{"compound": "ZrNbS3Te", "space_group": "P3m1", "system": "Sc_Zr, 1 of 4 replaced", "method": "PBE+D3(BJ)", "electronic density of states near the Fermi level (within about 0.4 eV) [states/eV per atom]": 0.653}
{"compound": "fluorite-type PtAl2", "system": "neutral V_Pt, supercell of 48 atoms", "method": "DFT (PBEsol)", "electronic density of states near the Fermi level (within about 0.4 eV) [states/eV per atom]": 0.381}
{"compound": "ordered Hf0.25Ti0.75Si", "space_group": "Pm", "system": "neutral Si_i, supercell of 32 atoms", "method": "revTPSS", "electronic density of states near the Fermi level (within about 0.4 eV) [states/eV per atom]": 0.422}
{"compound": "ZrGeSb", "space_group": "P4/nmm", "system": "neutral Zr_i, supercell of 24 atoms", "method": "DFT (LDA)", "electronic density of states near the Fermi level (within about 0.4 eV) [states/eV per atom]": 0.300}
{"compound": "TaMoS2Se2", "space_group": "P3m1", "system": "Te substituting for Se (next to 3 Mo), 1 in 8", "method": "PBE+D3(BJ)", "electronic density of states near the Fermi level (within about 0.4 eV) [states/eV per atom]": 0.357}
{"compound": "LiNiO2 (lithium nickel oxide)", "space_group": "I41/amd", "system": "Ge_Ni, with 12.5% germanium", "method": "DFT (PBE)", "electronic density of states near the Fermi level (within about 0.4 eV) [states/eV per atom]": 0.330, "spin polarisation in the vicinity of the Fermi level [%]": 2.65, "net spin magnetic moment per cell [Bohr magnetons]": 2.046, "highest spin magnetic moment among all atomic sites [Bohr magnetons]": 1.398}
{"compound": "Ge7C", "space_group": "P-43m", "system": "neutral C interstitial, 32-atom cell", "method": "PBE+D3(BJ)", "electronic density of states near the Fermi level (within about 0.4 eV) [states/eV per atom]": 0.223}
{"compound": "BaLaAuSi3 (barium lanthanum gold silicide)", "space_group": "Amm2", "system": "Bi_Si (site 1 of 6), 1 of 12 replaced", "method": "PW91", "electronic density of states near the Fermi level (within about 0.4 eV) [states/eV per atom]": 0.490}
{"compound": "VCoSb", "space_group": "F-43m", "system": "W substituting for V, 1 in 8", "method": "vdW-DF-cx", "electronic density of states near the Fermi level (within about 0.4 eV) [states/eV per atom]": 0.993, "spin polarisation in the vicinity of the Fermi level [%]": 84.63, "net spin magnetic moment per cell [Bohr magnetons]": 8.997, "highest spin magnetic moment among all atomic sites [Bohr magnetons]": 1.570}
{"compound": "Ga3N2P", "space_group": "P63mc", "system": "C substituting for N (site 1 of 2), 8.33% C", "method": "DFT (LDA)", "electronic density of states near the Fermi level (within about 0.4 eV) [states/eV per atom]": 0.064}
{"compound": "PbGe (lead germanide)", "space_group": "F-43m", "method": "DFT (PBE)", "electronic density of states near the Fermi level (within about 0.4 eV) [states/eV per atom]": 0.203}
{"compound": "CaZn2Sb2 (calcium zinc antimonide)", "space_group": "P-3m1", "system": "Sn_Sb, 1 of 12 replaced", "method": "DFT (PBEsol)", "electronic density of states near the Fermi level (within about 0.4 eV) [states/eV per atom]": 0.116}